According to HSE06//r2SCAN+rVV10, fully dehydroxylated, siloxane-bridged α-quartz SiO<sub>2</sub>(0001) following uptake of 7.0 HBr/nm² on the clean surface (1.44 nm² supercell) (remark: a rebuilt layer, which a real surface needn't reach) has an E<sub>HOMO</sub> of the slab's top half (vs. vacuum level) of -7.50 eV and a LUMO energy of the top half of the slab with respect to the vacuum level of -2.50 eV.